TASK run on interstitial Si near the interface of SiO2 on Si(001) (model 3), 5.4 Å into the Si from interface 1, bonded to 4 Si at charge +2, bonded to 4 Si at charge -1 (remark: one site in one model; a metastable level in HSE06; its depth differs with its charge; the same calculation in HSE06 missed its lab check) finished: (+2/+1) charge transition level above the Si VBM = 0.38 eV